DFT results

Formula; System; Method; Remark; Result
low-k organosilicate glass (SiCOH) with a 1:1 CH3:Si ratio (Si22C22O33H66 supercell); one HF molecule, energetically preferred site in one glass model, centered 2.61 Å from the nearest atom of the unperturbed network, closest approach H–O at 1.70 Å, guest at rest; r2SCAN+rVV10; the glass is a bond-switching model; "Bader charge of the molecule -0.05 e; bond length in the molecule 0.954 Å; largest displacement of an atom of the glass 0.19 Å; strain energy of the glass 0.06 eV"
amorphous SiOCN with 11 at.% H (Si40O40N18C10H14 model); one CO2 molecule, energetically preferred site in one glass model, centered 2.66 Å from the nearest atom of the unperturbed network, closest approach O–H at 2.09 Å, guest at rest; r2SCAN+rVV10; "the glass is a bond-switching model; for the intact gas, which may also react with the glass"; "Bader charge of the molecule -0.01 e; longest bond length in the molecule 1.171 Å; largest displacement of an atom of the glass 0.07 Å; strain energy of the glass 0.02 eV"
amorphous hydrogenated silicon carbonitride (a-SiCN:H) containing 39 at.% hydrogen (Si36N22C28H54 model); one H2 molecule, most favorable site in one cell, center to nearest glass atom 2.61 Å before insertion, shortest contact after insertion 2.62 Å for H–H, no thermal motion; r2SCAN+rVV10; the glass is a bond-switching model; "Bader charge of the molecule 0.00 e; bond length in the molecule 0.747 Å; largest displacement of an atom of the glass 0.02 Å; strain energy of the glass 0.00 eV"
BPSG dielectric containing three boron and two phosphorus atoms per 14 silicon atoms (represented by Si28B6P4O75); one HCl molecule, saddle point at a single cell's diffusion bottleneck, whose center is 1.49 Å from the closest atom of the guest-free glass, closest contact d(H–O) = 1.97 Å; r2SCAN+rVV10; "the glass is a bond-switching model; for the intact gas, which may also react with the glass; the gas reacts beyond the saddle"; "Bader charge of the molecule 0.02 e; bond length in the molecule 1.298 Å; largest displacement of an atom of the glass 1.30 Å; strain energy of the glass 1.47 eV"
a-SiC:H with 42 at.% H (modeled as Si40C44H60); one triplet O2 molecule, energetically preferred site in one glass model, centered 2.24 Å from the nearest atom of the unperturbed network, closest approach O–H at 2.42 Å, guest at rest; r2SCAN+rVV10; "the glass is a bond-switching model; the search can miss sites where the gas takes an electron or reacts"; "Bader charge of the molecule -0.06 e; share of the free molecule's spin that stays on it 0.98; bond length in the molecule 1.228 Å; largest displacement of an atom of the glass 0.20 Å; strain energy of the glass 0.02 eV"
amorphous sp²-bonded BN; one H2 molecule, at one cell's bottleneck, in a ring of 9 B and 9 N atoms, centred 2.15 Å from the nearest atom of the undisturbed glass, closest contact H to N 1.96 Å, at the transition state; r2SCAN+rVV10; "the glass is a bond-switching model; for the intact gas, which may also react with the glass"; "Bader charge of the molecule -0.03 e; bond length in the molecule 0.742 Å; largest displacement of an atom of the glass 0.18 Å; strain energy of the glass 0.13 eV"
vitreous Si4O5N2; one HF molecule, energetically preferred site in one glass model, centered 2.57 Å from the nearest atom of the unperturbed network, closest approach H–O at 1.63 Å, guest at rest; r2SCAN+rVV10; "a learned potential made the glass; for the intact gas, which may also react with the glass"; "Bader charge of the molecule -0.04 e; bond length in the molecule 0.956 Å; largest displacement of an atom of the glass 0.08 Å; strain energy of the glass 0.06 eV"
non-crystalline SiOₓ of composition x = 1.75 (Si40O70 cell); one H2O molecule, transition-state structure in the ring of 7 Si and 6 O forming one cell's limiting constriction, whose centre lies 2.37 Å from the nearest atom of the undistorted network, shortest contact 1.94 Å from guest H to host O; r2SCAN+rVV10; the glass is a bond-switching model; "Bader charge of the molecule 0.00 e; longest bond length in the molecule 0.968 Å; largest displacement of an atom of the glass 0.25 Å; strain energy of the glass 0.26 eV"
low-density amorphous SiO2; one H2O molecule, saddle point at a single cell's diffusion bottleneck, whose center is 3.12 Å from the closest atom of the guest-free glass, closest contact d(H–O) = 2.25 Å; r2SCAN+rVV10; "the glass is a bond-switching model; a lower path may be missing"; "Bader charge of the molecule -0.02 e; longest bond length in the molecule 0.967 Å; largest displacement of an atom of the glass 0.04 Å; strain energy of the glass 0.01 eV"
hybrid organosilica glass (SiCOH) with CH2 substituted for one in four bridging oxygens (simulation cell Si32C16O48H32); one CO molecule, energetically preferred site in one glass model, centered 2.76 Å from the nearest atom of the unperturbed network, closest approach O–H at 2.49 Å, guest at rest; r2SCAN+rVV10; the glass is a bond-switching model; "Bader charge of the molecule -0.01 e; bond length in the molecule 1.137 Å; largest displacement of an atom of the glass 0.16 Å; strain energy of the glass 0.00 eV"
vitreous TiO2; one H2O molecule, energetically preferred site in one glass model, centered 1.9 Å from the nearest atom of the unperturbed network, closest approach H–O at 1.45 Å, guest at rest; r2SCAN+rVV10; "a learned potential made the glass; for the intact gas, which may also react with the glass"; "Bader charge of the molecule 0.00 e; longest bond length in the molecule 1.017 Å; largest displacement of an atom of the glass 0.61 Å; strain energy of the glass 1.04 eV"
porous OSG (SiCOH) with CH3/Si = 2/3 (Si27C18O45H54 cell); one triplet O2 molecule, saddle point at a single cell's diffusion bottleneck, whose center is 2.96 Å from the closest atom of the guest-free glass, closest contact d(O–H) = 2.92 Å; r2SCAN+rVV10; "the glass is a bond-switching model; the search can miss sites where the gas takes an electron or reacts; a lower path may be missing; the top is approximate, as no saddle converged"; "Bader charge of the molecule 0.00 e; share of the free molecule's spin that stays on it 1; bond length in the molecule 1.224 Å; largest displacement of an atom of the glass 0.08 Å; strain energy of the glass 0.00 eV"
Si32P4O74 model of phosphosilicate glass with one phosphorus atom per eight silicon atoms; one CH4 molecule, energetically preferred site in one glass model, centered 2.77 Å from the nearest atom of the unperturbed network, closest approach H–O at 2.48 Å, guest at rest; r2SCAN+rVV10; the glass is a bond-switching model; "Bader charge of the molecule 0.01 e; longest bond length in the molecule 1.092 Å; largest displacement of an atom of the glass 0.24 Å; strain energy of the glass 0.08 eV"
fluorosilicate glass (SiOF) with 7% F (modelled as Si36F8O68); one Cl2 molecule, at one cell's bottleneck, in a ring of 9 Si and 9 O atoms, centred 2.36 Å from the nearest atom of the undisturbed glass, closest contact Cl to O 2.72 Å, at the transition state; r2SCAN+rVV10; the glass is a bond-switching model; "Bader charge of the molecule 0.01 e; bond length in the molecule 1.965 Å; largest displacement of an atom of the glass 0.84 Å; strain energy of the glass 0.62 eV"
amorphous hydrogenated silicon with 10 at.% hydrogen content (simulated as H12Si108); one N2 molecule, one cell's bottleneck, TS, ring atoms: 11 Si, center to nearest atom of undisturbed glass: 1.28 Å, shortest contact: N–H 2.22 Å; r2SCAN+rVV10; "a learned potential made the glass; for the intact gas, which may also react with the glass; the gas is partly an ion, which semilocal DFT favours"; "Bader charge of the molecule -0.30 e; bond length in the molecule 1.131 Å; largest displacement of an atom of the glass 0.97 Å; strain energy of the glass 0.97 eV"
amorphous hydrogenated silicon carbonitride (a-SiCN:H) containing 21 at.% hydrogen (Si46N32C26H28 model); one H2 molecule, most favorable site in one cell, center to nearest glass atom 2.6 Å before insertion, shortest contact after insertion 2.51 Å for H–H, no thermal motion; r2SCAN+rVV10; "the glass is a bond-switching model; for the intact gas, which may also react with the glass"; "Bader charge of the molecule -0.01 e; bond length in the molecule 0.750 Å; largest displacement of an atom of the glass 0.01 Å; strain energy of the glass 0.00 eV"